Computed values

When the TS of the silylation TiI4(g) + SiH4(g) → Ti(SiH3)I3(g) + HI(g) (singlet path) is calculated with ωB97X-D3(BJ), the H-I distance (forming bond) is 1.65 Å and the H-I Mayer bond order (forming bond) is 0.76.